Task: estimate the r²SCAN result for ZnPd6Fe2 [No. 69].
Answer: bulk modulus 170 GPa

Task: estimate the r2SCAN+rVV10 result for CuBiP2Se6 [No. 148].
Answer: bulk modulus 28 GPa

Task: estimate the r²SCAN result for Co2Sr2Ge2C [No. 12].
Answer: bulk modulus 62 GPa

Q: What does r²SCAN give for IrCaGeSi2 [No. 107]?
A: The bulk modulus is 112 GPa.

Q: What does r²SCAN give for ScMgCu2 [Fm-3m]?
A: The bulk modulus is 88 GPa.

Q: What does r2SCAN+U give for AlNiY2O6 [No. 14]?
A: The bulk modulus is 189 GPa.

Q: What does r²SCAN give for K4Ge9O20 [No. 88]?
A: The bulk modulus is 60 GPa.

Q: What does r2SCAN+rVV10 give for Nb5S2 [No. 139]?
A: The bulk modulus is 110 GPa.

Task: estimate the r²SCAN result for In3AgCa3Si2 [No. 189].
Answer: bulk modulus 57 GPa

Q: What does r²SCAN give for Au3Ag2Sr [No. 191]?
A: The bulk modulus is 92 GPa.

Task: estimate the r²SCAN result for Au4Ca3Si2 [No. 12].
Answer: bulk modulus 68 GPa

Q: What does r²SCAN give for tetragonal Ni2BaAs2 [No. 139]?
A: The bulk modulus is 70 GPa.

Task: estimate the r²SCAN result for sodium yttrium orthosilicate [No. 62].
Answer: bulk modulus 104 GPa

Q: What does r2SCAN+U give for quadruple perovskite Mn4Cu3SmO12?
A: The bulk modulus is 218 GPa.

Task: estimate the r²SCAN result for Sr3IrO6 [R-3].
Answer: bulk modulus 100 GPa

Task: estimate the r²SCAN result for InIr4La2Si3 [No. 115].
Answer: bulk modulus 165 GPa